Task: estimate the RPBE on rescaled rev-vdW-DF2 geometries result for N at a subsurface interstitial site of W(110) (1.8 N atoms/nm², lowest-energy site within 2.15 Å below the surface) (remark: the same calculation in rev-vdW-DF2 missed its lab check on pure metals).
Answer: ΔE_abs for NH3(g) → N(abs) + 3/2 H2(g) (negative if exothermic) 1.93 eV and ΔE relative to on-surface N 2.68 eV

Task: estimate the BEEF-vdW on rescaled rev-vdW-DF2 geometries result for B at a subsurface interstitial site of Rh(111) (1.8 B atoms/nm², lowest-energy site within 2.15 Å below the surface) (remark: the same calculation in rev-vdW-DF2 missed its lab check on pure metals).
Answer: ΔE_abs for BH3(g) → B(abs) + 3/2 H2(g) (negative if exothermic) -1.45 eV and ΔE relative to on-surface B -0.43 eV